Calculated properties

With HSE06, we obtain for a fluorine-on-sulfur substitution (F_{S}) in galena (PbS) a r_min(F–Pb), charge state q = +1 of 2.57 Å and a displacement of F from the lattice site in charge state +1 of 0.72 Å.